First-principles data

With dielectric-dependent PBE0, we obtain for amorphous Ti0.5Y0.5O1.27N0.32 in contact with 4H-SiC (remark: a learned potential made the glass) a theoretical E_g (insulator) of 4.246 eV. With r2SCAN, we obtain for Ti2In5 on ZnS(001) an interfacial energy per unit area (γ_int) of 0.44 J m-2. Calculations on B32 LiGa(100) on a rhombohedral CuRhO2(01-12) substrate with r2SCAN+rVV10 (remark: this method failed a lab check: work of separation) yield an interfacial work of separation of 2.03 J m-2. With r2SCAN, we obtain for the Au3Cu–6H-SiC(0001) interface an interfacial energy per unit area (γ_int) of 1.22 J m-2. With r2SCAN with HSE06 band edges, we obtain for the TiGa3–4H-SiC(000-1) interface (remark: this method failed its lab check) an electron injection barrier of 1.32 eV and a hole injection barrier of 1.81 eV. Calculations on substitutional In on the Si site at the C54-TiSi2(111)/Si(001) interface (1.12×10¹⁴ cm⁻²) with HSE06 (remark: a nearly equal site gives another shift; an idealized interface; the same calculation in r2SCAN failed its lab check) yield an electron Schottky barrier height of 0.63 eV and a Φ_Bp of 0.52 eV. Calculations on orthorhombic CdP2(100) covered by cubic Ir(100) with r2SCAN+rVV10 with HSE06 band edges (remark: this method failed a lab check: a barrier's change between two metals on one substrate) yield an electron injection barrier of 1.09 eV and a hole injection barrier of 1.03 eV. Calculations on Pt/GaN junction, Pt(001) on GaN(0001), with Sb_N at the interface (1.42×10¹⁴ cm⁻²) with r2SCAN (remark: a nearly equal site gives another shift; the cell has a built-in field; a lone dopant may differ; an idealized interface; this method failed its lab check on Si and Ge) yield an electron Schottky barrier height of 0.58 eV and a Φ_Bp of 1.77 eV.